Si: the Si(001) surface with 3 O and 2 Si added, structure 21d0ca
functional: PBEsol
net change in energy since the start: -2.82 eV